DFT results

Ca3MgMo4O16 (calcium magnesium molybdenum oxide) in C2, +4.5% shear, axes [001] and [010]
functional: PBEsol
remark: doubtful
hole effective mass (harmonic mean over directions): 3.534 m₀

Cu2Sn2Te3 in P21/c, at 4 GPa
functional: HSE12
density of states within about 0.4 eV of the Fermi energy: 0.188 states/eV per atom